Simulation summary

According to PBE+D3(BJ), Ga1 S1 (space group P6₃/mmc, hexagonal) (B4-type starting model) (remark: doubtful) has a V/N of 21.3 A^3/atom.